Calculated properties

Calculations on an O atom (bonded to 3 Ga; 1.56 Å from the defect) at an O vacancy holding two H (charge +2; as one H on metal and a hydroxyl; the missing O was bonded to 3 Ga; nearest metals Ga at 1.8 Å, Ga at 1.8 Å, Ga at 2.5 Å, Ga at 3.3 Å and Ga at 3.4 Å) in amorphous Ga-Zn-O with Ga:Zn = 5:1 with LAK on r²SCAN geometries (remark: such values missed their lab check; a learned potential made the glass; the sign means little, as η is near 1) yield a ¹⁷O C_Q of 3.31 MHz. With r2SCAN, we obtain for an O atom (bonded to 2 In and 2 Zn; 3.37 Å from the defect) at interstitial H (charge +1; as a hydroxyl; nearest metals Ga at 2.4 Å, Zn at 2.4 Å, Zn at 2.7 Å, In at 3.0 Å and In at 3.2 Å) in amorphous In-Ga-Zn oxide (In:Ga:Zn = 3:1:1) (remark: such values missed their lab check; a learned potential made the glass) a ¹⁷O C_Q of 1.50 MHz and an EFG tensor asymmetry of 0.51. With LAK on r²SCAN geometries, we obtain for an O atom (bonded to 3 Ga; 1.96 Å from the defect) at interstitial H (charge +1; as a hydroxyl; nearest metals Ga at 2.4 Å, Ga at 2.5 Å, Ga at 2.6 Å, Ga at 2.8 Å and Ga at 3.1 Å) in amorphous In-Ga-O with In:Ga = 1:5 (remark: such values missed their lab check; a learned potential made the glass; includes a lasting rearrangement of the glass) a ¹⁷O C_Q of 5.10 MHz. Calculations on an O atom (bonded to 3 In and 1 Zn at 1.87 to 2.23 Å) in amorphous indium gallium zinc oxide with an atomic ratio of In:Ga:Zn = 2:1:3 (quenched, defect-free, sample ID 5) with LAK on r²SCAN geometries (remark: such values missed their lab check; a learned potential made the glass) yield a ¹⁷O C_Q of 2.30 MHz.